When Fe2Co3PdNi2 in Cmmm is calculated with LDA, the lowest optical phonon at the zone centre (negative if imaginary) is 139.5 cm⁻¹. When Sc6IrCo5 in Cmmm is calculated with r²SCAN (remark: doubtful), the bulk modulus is 111 GPa. When Lu2Co3NiSi4 in Ibam (Ibam chemical order, 25% hetero-pairs) is calculated with PBEsol, the energy of formation is -0.88 eV/atom. When CoFeAs in P4/nmm is calculated with PBEsol+DMFT, the largest lasting moment of a d shell in the paramagnet is 1.824 μB, the largest instantaneous moment of a d shell is 2.331 μB and the mass enhancement of the quasiparticles is 3.909. We ran PBEsol on InGa4N2As3 in R3m and found that its lattice constant a is 3.725 Å, its lattice constant c is 46.99 Å, its density is 5.702 g/cm³, its mean distance to the nearest neighbour is 2.214 Å, its shortest distance from Ga to its first shell of neighbours is 1.930 Å and its longest distance from Ga to its first shell of neighbours is 2.465 Å. When C15 HfCo2 in Fd-3m is calculated with PBEsol+DMFT, the largest lasting moment of a d shell in the paramagnet is 0.295 μB, the largest instantaneous moment of a d shell is 1.491 μB and the mass enhancement of the quasiparticles is 1.461. When A15 Ti3Ir (-1% strain applied along the [001] axis) is calculated with r²SCAN, the density is 8.946 g/cm³, the mean distance to the nearest neighbour is 2.565 Å, the shortest distance from Ti to its first shell of neighbours is 2.473 Å, the longest distance from Ti to its first shell of neighbours is 3.067 Å and the mean transverse strain is 0.493 %. We ran PET-OMAD-S (machine-learned potential) on Rb2CdGeTe4 in I-42m and found that its bulk modulus is 18 GPa.